| compound | case | theory | remark | VBM energy with the top-side vacuum level set to zero [eV] | E_CBM − E_vac (top side) [eV] |
|---|---|---|---|---|---|
| 4 ML WS₂ film with layer sequence (AbA)(BcB)(CaC)(AcA) | sites labeled bottom to top, uppercase for anions and lowercase for cations | optB86b-vdW | not checked against measurements | -5.382 | -4.239 |
| vdW stack of 4 WSe₂ monolayers in AbA/BcB/AbA/BaB registry | sites labeled bottom to top, uppercase for anions and lowercase for cations | optB86b-vdW | not checked against measurements | -5.044 | -3.936 |